Q: What does PBE0-D3(BJ)//ωB97X-D3(BJ) give for the reactant complex of the gas-phase reaction SiCl3(CH2CH2CH3) + Si(NH2)3 → SiCl2(CH2CH2CH3) + SiCl(NH2)3 (doublet; second reactant: a molecular model of a K centre, which is a threefold Si with an unpaired electron; surface modeled: silicon nitride) (remark: not checked against measurements)?
A: The enthalpy at 298 K relative to the separated reactants is -21.3 kJ/mol.

Task: estimate the ωB97M-V//PBE0-D3(BJ) result for the gas-phase reaction SiMe3Cl + HF → SiMe2FCl + CH4.
Answer: reaction enthalpy at 298 K -144.9 kJ/mol, Gibbs energy of reaction at 298 K and 1 bar -146 kJ/mol, Gibbs energy of reaction at 500 K and 1 bar -147 kJ/mol and Gibbs energy of reaction at 700 K and 1 bar -146 kJ/mol

Task: estimate the rev-vdW-DF2 result for the reaction HMe-amd* → Me-amd* + H* on Si-terminated CoSi2(111) (HMe-amd: N,N'-dimethylacetamidine, Me-amd: N,N'-dimethylacetamidinate) (remark: this method missed its lab check).
Answer: activation barrier from the adsorbed reactant 0.83 eV and energy of the transition state relative to the gas-phase reactant -0.70 eV

Q: What does DFT (r2SCAN) give for one C atom captured by the Os monovacancy in cubic OsAl (space group Pm$\bar{3}$m) (C coordinated by 2 Al and 3 Os, vacancy formation energy included, C from CH$_4$ releasing H$_2$, removed Os referenced to elemental Os) (remark: not checked against measurements)?
A: The solution energy (without zero-point energy) is 4.18 eV and the solution energy (with zero-point energy) is 3.64 eV.

Task: estimate the r2SCAN+rVV10 result for one Ne atom in non-crystalline SiCN hydrogenated to 39 at.% H (cell formula Si$_{36}$N$_{22}$C$_{28}$H$_{54}$) (guest stationary in the most stable position of one cell, its centre 2.72 Å from the nearest atom of the empty glass, nearest guest–host pair Ne–H at 2.73 Å) (remark: the glass is a bond-switching model).
Answer: Bader charge of Ne -0.02 e, largest displacement of an atom of the glass 0.02 Å and strain energy of the glass 0.00 eV

Q: What does ωB97M-V//ωB97X-D3(BJ) give for the reactant adduct in the vapor-phase protolysis step ZnCl$_2$ + H$_2$O$_2$ → Zn(OOH)Cl + HCl (S = 0) (remark: not checked against measurements)?
A: The enthalpy at 298 K relative to the separated reactants is -57.0 kJ/mol.

Q: What does one-shot HSE06 on r2SCAN+rVV10 orbitals and geometries give for a free-standing (010) slab of antipolar orthorhombic (Pbca) ZrO$_2$ with 6 cation layers (Miller indices referred to a 10.1 × 5.3 × 5.1 Å cell, clean surface) (remark: not checked against measurements; the k-mesh can miss a band edge)?
A: The electron affinity (from the bulk band edge, mean of both faces) is 4.11 eV.

Task: estimate the RPBE//r2SCAN+rVV10 result for the reaction AsH2* + H* → AsH* + H2(g) (elimination from an adsorbed fragment; the group's H leaves with the other site's H) at the two atoms of one dimer (Ge-AsH2 and Ge-H) on otherwise hydrogen-covered silicon (001)-(2×1) surface (2.36 nm² supercell) (remark: not checked against measurements; the path's product lies well above the lowest).
Answer: reaction energy (to the adsorbed products, before desorption) 1.54 eV

Q: What does ωB97M-V//ωB97X-D3(BJ) give for gaseous FeCl(CO)2 (name: dicarbonylchloroiron) (remark: a ground state's spin is unsure)?
A: The Fe 3d share of the orbital emptied by vertical ionization is 61 %, the C 2p share of the orbital emptied by vertical ionization is 16 %, the O 2p share of the orbital emptied by vertical ionization is 11 %, the Cl 3p share of the orbital emptied by vertical ionization is 6 % and the root-mean-square radius of the orbital emptied by vertical ionization is 1.6 Å.

Task: estimate the hybrid DFT (HSE06) result for a nickel-on-indium substitution in bixbyite In$_2$O$_3$ (space group Ia$\bar{3}$) (charge 0, spin 1/2, on the In site with 6 O at a mean 2.18 Å, about Ci symmetry, nucleus: In with 6 O at 2.14 to 2.27 Å, 3.3 Å from the atom with the most spin, mean of 2 alike) (remark: the isotropic part lacks core polarization).
Answer: isotropic ¹¹⁵In hyperfine coupling a -13.9 MHz and axial ¹¹⁵In hyperfine coupling b (A∥ = a + 2b) 0.58 MHz

Q: What does r2SCAN+rVV10 give for the reaction Ti-O + H2 → Ti-H + H-O of one molecule with one Ti-O bond in TiO$_2$ (amorphous) (at one 2.22 Å bond picked as typical, with the attacked Ti bonded to 6 O, and the leaving O to 4 Ti at angles of 101°, 109° and 141° to the bond, in the product) (remark: a learned potential made the glass; other bonds change too; reducing the cations instead may be far more favourable)?
A: The Bader charge of the attacked Ti is 2.21 e, the Bader charge of the leaving O is -1.27 e, the Bader charge of the molecule's attacking H is -0.50 e and the Bader charge of the transferred H is 0.61 e.

Task: estimate the DFT (r2SCAN) result for an O atom (bonded to 2 In and 2 Ga; 2.51 Å from the defect) at interstitial H (charge +1; as a hydroxyl; nearest metals Ga at 2.3 Å, In at 2.5 Å, In at 2.5 Å, Ga at 2.7 Å and Ga at 2.9 Å) in amorphous In-Ga oxide (In:Ga = 1:2) (remark: not checked against measurements; a learned potential made the glass; without the cell's charged background, about 0.2 eV higher per unit of positive charge; with the core hole its sign may differ).
Answer: initial-state O 1s binding-energy shift (relative to its element's mean in the defect-free film) -0.04 eV and initial-state O 1s binding-energy shift (relative to the same atom without the defect) 0.00 eV